First-principles data

rev-vdW-DF2 predicts that B atom adsorbed on Rh(211) at a B precoverage of 11.2 nm⁻² (1.78 nm² cell) has a minimum B(ads)-B(surf) bond distance of 1.71 Å and a d(B_ads–Rh_surf), shortest of 2.09 Å.